First-principles data

Rb2ReF6 in P-3m1, #164; DFT-r2SCAN; largest sphere-integrated spin magnetisation: 1.47 μ_B
CuTaVS4 in Imma; DFT-r2SCAN; largest sphere-integrated spin magnetisation: 1.92 μ_B; ΔE (lowest non-altermagnetic order minus lowest altermagnetic order): -44 meV per magnetic atom